- ordered In0.5Ga0.5Te (space group R-3m), (11-20) surface, 6.4 Å film: GGA-PBEsol density of states within about 0.2 eV of the Fermi level 0.293 states/eV per atom
- ordered W0.75Mo0.25Si2 (space group Immm), neutral V_Si defect (site 3 of 3), 36-atom cell: GGA-PBE density of states within about 0.4 eV of the Fermi level 0.297 states/eV per atom
- wurtzite zinc telluride (space group P6_3mc), (10-10) surface, 15.1 Å film: GGA-PBE surface energy 0.22 J/m² [lab value: ZnTe (F-43m): surface energy 0.56 J/m² ((110) face, fracture energy, fracture experiments)]
- 1T-titanium diselenide (space group P-3m1), ultrathin sheet, 2 layers: DFT-LDA work function 5.64 eV
- α-pentatantalum trisilicide, Sb_Si defect (9-fold site), 8.33% Sb: GGA-PBE density of states within about 0.4 eV of the Fermi level 0.394 states/eV per atom
- ordered Hf0.5Ti0.5Si2 (space group F222), (110) surface, 6.3 Å film: GGA-PBEsol surface energy 2.36 J/m²
- Ni2SeS (space group P3m1), P substituting for S, 1 in 9: r²SCAN density of states within about 0.4 eV of the Fermi level 0.641 states/eV per atom
- Na2Au (space group I4/mcm), (101) surface, 10.9 Å film: DFT-LDA mean distance to the nearest neighbour 2.833 Å, distance between the film's outermost nuclei 9.593 Å, shortest distance between two atoms 2.696 Å